Computed values

Task: estimate the PBEsol at r2SCAN's lattice result for interstitial carbon (C_i) in Si (silicon) (charge +1, C2v symmetry, local vibrational mode: the 2nd highest of 2).
Answer: harmonic wavenumber (64-site cell) 882 cm-1

Q: What does rev-vdW-DF2 give for the band of the Si-O stretch of OH bonded to Si (mixed with the motion of the slab's own bonds; one mode per cell) at the reacting site before the step O-SiH3* + H2O → O-SiH2(OH)* + H2 (earlier: SiH3(NiPr2) binds at O-H and loses NiPr2 as HNiPr2) on α-cristobalite SiO2(101) with 4.9 single silanols per nm² (1.6 nm² cell) (remark: such values missed their lab check in r2SCAN+rVV10)?
A: The harmonic wavenumber is 919 cm-1.